Simulation summary

Pt in place of one Mo atom 3.0 Å below the Mo(100) surface was studied in rev-vdW-DF2 (remark: this method missed its lab check on pure metals), where its substitution energy E_sub (Pt on the Mo site, elemental solid reference states) equals 0.40 eV and its segregation energy relative to the equivalent site 4.6 Å below the surface (negative if this site is favored) equals 0.25 eV.